Calculated properties

CoCp(CO)2 adsorbed on bare Ti(0001), molecularly adsorbed at 0.84 per nm² by vdW-DF2 (remark: partly dissociated, with a bond stretched by over 18%) => shortest bond from adsorbate Co to surface Ti 2.49 Å